Calculations on Mn$_2$Fe$_4$GeGa in Amm2, orthorhombic with SevenNet-0 (machine-learned potential) (remark: doubtful) yield a mixing enthalpy with respect to Amm2 Mn$_6$GeGa and Amm2 Fe$_6$GeGa of 11.48 meV/atom.